Rh3Ni5 (Cmmm) by PBEsol+DMFT → theoretical energy gap 0.00 eV
K4Pt2TeSe3 (Cm, #8) by PBEsol → cell volume per atom 27.9 A^3/atom
Sr3Ta2O8 (R-3m, #166), point defect Va_{O}^0 (2-fold site), 52-atom cell by PBEsol → theoretical max. energy gap near EF 2.209 eV, theoretical energy gap between occupied and unoccupied states 2.031 eV
V8Mo4Cr (C2/m, #12), (100) face, 8.5 Å film by PBEsol → workfunction 3.92 eV
ScHf4Rh5 (P4/mmm, #123), (110) face, 6.9 Å film by HISS → theoretical energy gap 0.00 eV
AgCNS (Pnnm), Ge substituting for N, 1 in 8 by DD-RSH-CAM → theoretical energy gap between occupied and unoccupied states 2.326 eV, total magnetic moment per cell 1 μ_B, maximum local spin moment 0.214 μ_B
rock-salt HfN (Fm-3m), Sb substituting for Hf, 1 in 27 by r2SCAN+SOC → substitution energy E_sub 7.71 eV
Sc4Ru3Si (P4/mmm), neutral O interstitial, 32-atom cell, from the pure elements by r²SCAN → formation energy -3.53 eV
rubidium trichlorostannate (P2_1/m, #11), (001) face, 7.8 Å film by OFR2 → ionisation energy 5.68 eV
PtS2 (R-3m), sheet, 2 layers by G0W0+BSE → binding energy of the first direct exciton 0.383 eV
Cu4TiTe4 (I-42m, #121) by PET-OMat-S (machine-learned potential) → Hill-averaged shear modulus GH 24.37 GPa, VRH-averaged elastic modulus E 63.25 GPa, C11 75.03 GPa, C12 37.32 GPa, C13 41.02 GPa, C33 81.33 GPa
Hf4VC5 (I4/mmm, #139) by r²SCAN → a-axis lattice constant 3.234 Å, cell parameter along the c axis 22.65 Å
La2Ni2Ag (P4/mbm, #127), (101) face, 6.8 Å film by PBEsol → workfunction 2.84 eV
Hf3Cu (P4/mmm, #123), point defect Ti_{Hf} (13-fold site), 1 in 24 by r²SCAN → DOS near EF (about ±0.4 eV) 0.875 states/eV per atom
SrLaAgSe3 (P2_1/m, #11), (100) face, 15.3 Å film by r²SCAN (remark: doubtful: it includes the strain energy of another functional's geometry) → surface energy 0.72 J m⁻²
Cs4HgP2 (R-3m, #166), point defect P_{Hg}^0, 28-atom cell by r²SCAN → mean outward NN displacement Δr around the defect -0.461 Å, maximum host-atom displacement 0.582 Å